Simulation summary

| compound | system | method | remark | removal energy at the easiest site found, with any ligands taken from the surface [eV] |
|---|---|---|---|---|
| H-terminated Ge(100)-(2×1), one H per dimer atom, after substituting Cl for 1.6 H per nm² | removal of one surface atom as GeCl2(g), cell area 1.28 nm² | RPBE//r²SCAN+rVV10 | not checked against measurements; an upper bound | 3.20 |